Computed values

At the PW6B95-D3(BJ)//ωB97X-D3(BJ) level, the gas-phase reaction Cu(Me-amd) + Cl → Cu(CH3NC(CH2)NCH3) + HCl (Me-amd: N,N'-dimethylacetamidinate) (remark: the same calculation in ωB97M-V missed its lab check on activation energies; the saddle lies below the separated products) shows an activation enthalpy at 298 K relative to the separated reactants on the doublet surface of -30.8 kJ/mol.

At the CCSD(T)//ωB97X-D3(BJ) level, the gas-phase reaction ZrCl3I + HI → ZrCl2I2 + HCl (remark: the same calculation in ωB97M-V missed its lab check on activation energies; its basis overbinds saddles with such heavy atoms, so the barrier is probably too low) shows an enthalpy barrier at 298 K with respect to the free reactants on the singlet potential energy surface of 31.6 kJ/mol.

At the CCSD(T)//ωB97X-D3(BJ) level, the gas-phase reaction GaH(C2H5)2 + H2 → GaH2(C2H5) + C2H6 (remark: the same calculation in ωB97M-V missed its lab check on activation energies; its basis overbinds saddles with such heavy atoms, so the barrier is probably too low) shows an enthalpy barrier at 298 K with respect to the free reactants on the singlet potential energy surface of 126.6 kJ/mol.

At the PW6B95-D3(BJ)//ωB97X-D3(BJ) level, gas-phase ligand exchange between InHCl2 and SiH4 to form InH2Cl and SiH3Cl (remark: not checked against measurements) shows an enthalpy barrier at 298 K with respect to the free reactants on the singlet potential energy surface of 73.0 kJ/mol.

At the PW6B95-D3(BJ)//ωB97X-D3(BJ) level, the gas-phase reaction SiCl3OH + H2O → SiCl2(OH)2 + HCl (remark: the same calculation in ωB97M-V missed its lab check on activation energies; part of the path wasn't followed, so the barrier may be higher) shows an enthalpy barrier at 298 K with respect to the free reactants on the singlet potential energy surface of 64.4 kJ/mol.

At the r²SCAN-D4//ωB97X-D3(BJ) level, the gas-phase ligand exchange AlF3 + Si(CH3)3(N(CH3)2) → Al(N(CH3)2)F2 + SiF(CH3)3 (remark: not checked against measurements; the saddle lies below the separated products) shows an enthalpy barrier at 298 K with respect to the free reactants on the singlet potential energy surface of -60.3 kJ/mol.

At the PBE0-D3(BJ)//ωB97X-D3(BJ) level, the gas-phase protonolysis MoOCl3 + CH3CH(CH3)OH → MoO(CH3CH(CH3)O)Cl2 + HCl (remark: the same calculation in ωB97M-V missed its lab check on activation energies; the saddle lies below the separated products) shows an activation enthalpy at 298 K relative to the separated reactants on the doublet surface of -26.1 kJ/mol.

According to ωB97M-V//ωB97X-D3(BJ), the gas-phase protolysis Pt(CH3)3Cp + N2H4 → Pt(NH2NH)(CH3)2Cp + CH4 (remark: this method missed its lab check on activation energies) has an enthalpy barrier at 298 K with respect to the free reactants on the singlet potential energy surface of 177.5 kJ/mol.

At the ωB97M-V//ωB97X-D3(BJ) level, the gas-phase protolysis TaH(NH2)2Cp2 + NH3 → Ta(NH2)3Cp2 + H2 (remark: this method missed its lab check on activation energies) shows an enthalpy barrier at 298 K with respect to the free reactants on the singlet potential energy surface of 92.4 kJ/mol.

According to PBE0-D3(BJ)//ωB97X-D3(BJ), the insertion channel of the gas-phase SiHCl + SiH2Cl2 reaction leading to SiH2ClSiHCl2 (remark: the same calculation in ωB97M-V missed its lab check on activation energies) has an enthalpy barrier at 298 K with respect to the free reactants on the singlet potential energy surface of -26.1 kJ/mol.

According to PBE0-D3(BJ)//ωB97X-D3(BJ), the gas-phase reaction TaBr2Cl3 + HCl → TaBrCl4 + HBr (remark: the same calculation in ωB97M-V missed its lab check on activation energies) has an enthalpy barrier at 298 K with respect to the free reactants on the singlet potential energy surface of 4.7 kJ/mol.

According to ωB97M-V//ωB97X-D3(BJ), the gas-phase reaction In(CH3)2(OH) + H2O → In(CH3)(OH)2 + CH4 (remark: this method missed its lab check on activation energies) has an enthalpy barrier at 298 K with respect to the free reactants on the singlet potential energy surface of 58.2 kJ/mol.

According to PBE0-D3(BJ)//ωB97X-D3(BJ), the bimolecular oxidative-addition reaction between Pt(CH3)2(CO)2(g) and HBr(g) producing PtH(CH3)2Br(CO)2(g) (remark: the same calculation in ωB97M-V missed its lab check on activation energies) has an enthalpy barrier at 298 K with respect to the free reactants on the singlet potential energy surface of 97.5 kJ/mol.

At the PW6B95-D3(BJ)//ωB97X-D3(BJ) level, the gas-phase abstraction SiH(CH3)3 + NH2 → Si(CH3)3 + NH3 (remark: the same calculation in ωB97M-V missed its lab check on activation energies) shows an activation enthalpy at 298 K relative to the separated reactants on the doublet surface of 8.1 kJ/mol.

According to ωB97M-V//ωB97X-D3(BJ), IrCl(CO)3 + CH3 → Ir(CO)3 + CH3Cl (abstraction, gas phase) (remark: this method missed its lab check on activation energies; strong spin-orbit coupling is left out) has an activation enthalpy at 298 K relative to the separated reactants on the doublet surface of 81.7 kJ/mol.

According to r²SCAN-D4//ωB97X-D3(BJ), the gas-phase reaction SiH2Cl2 + HBr → SiHBrCl2 + H2 (remark: the same calculation in ωB97M-V missed its lab check on activation energies) has an enthalpy barrier at 298 K with respect to the free reactants on the singlet potential energy surface of 127.6 kJ/mol.

According to PBE0-D3(BJ)//ωB97X-D3(BJ), gas-phase ligand exchange between Ga(CH3)3 and SiF4 to form Ga(CH3)2F and SiF3CH3 (remark: not checked against measurements) has an enthalpy barrier at 298 K with respect to the free reactants on the singlet potential energy surface of 66.6 kJ/mol.

At the CCSD(T)//ωB97X-D3(BJ) level, the gas-phase protolysis Ti(OH)2I2 + H2O → Ti(OH)3I + HI (remark: the same calculation in ωB97M-V missed its lab check on activation energies; its basis overbinds saddles with such heavy atoms, so the barrier is probably too low) shows an enthalpy barrier at 298 K with respect to the free reactants on the singlet potential energy surface of 22.7 kJ/mol.

According to PW6B95-D3(BJ)//ωB97X-D3(BJ), the gas-phase protolysis WO2Cl2 + HBr → WO2BrCl + HCl (remark: the same calculation in ωB97M-V missed its lab check on activation energies) has an enthalpy barrier at 298 K with respect to the free reactants on the singlet potential energy surface of 49.4 kJ/mol.

At the PBE0-D3(BJ)//ωB97X-D3(BJ) level, gas-phase ligand exchange between TaI5 and SiH(CH3)3 to form TaHI4 and SiI(CH3)3 (remark: not checked against measurements) shows an enthalpy barrier at 298 K with respect to the free reactants on the singlet potential energy surface of 30.2 kJ/mol.

According to ωB97M-V//ωB97X-D3(BJ), the gas-phase protolysis WBr4F + HF → WBr3F2 + HBr (remark: this method missed its lab check on activation energies; strong spin-orbit coupling is left out) has an activation enthalpy at 298 K relative to the separated reactants on the doublet surface of 4.8 kJ/mol.

At the PW6B95-D3(BJ)//ωB97X-D3(BJ) level, the bimolecular oxidative-addition reaction between RhCl3(g) and H2S(g) producing RhH(SH)Cl3(g) (remark: the same calculation in ωB97M-V missed its lab check on activation energies; a ground state's spin is unsure) shows an enthalpy barrier at 298 K with respect to the free reactants on the singlet potential energy surface of 38.0 kJ/mol.

At the PBE0-D3(BJ)//ωB97X-D3(BJ) level, the gas-phase protolysis In(CH3)(OH)2 + H2O → In(OH)3 + CH4 (remark: the same calculation in ωB97M-V missed its lab check on activation energies) shows an enthalpy barrier at 298 K with respect to the free reactants on the singlet potential energy surface of 71.9 kJ/mol.

According to ωB97M-V//ωB97X-D3(BJ), the insertion channel of the gas-phase SiF2 + Pt(CH3)2(CO)2 reaction leading to Pt(SiF2CH3)(CH3)(CO)2 (remark: this method missed its lab check on activation energies) has an enthalpy barrier at 298 K with respect to the free reactants on the singlet potential energy surface of 12.4 kJ/mol.